Calculated properties

formula, symmetry, functional, remark, "E_mix (ref. BaSi2 and SrSi2, both P-3m1) [meV/atom]"
ordered Ba0.5Sr0.5Si2, "P2/m, monoclinic", TPSS, doubtful: it includes the strain energy of another functional's geometry, 3.471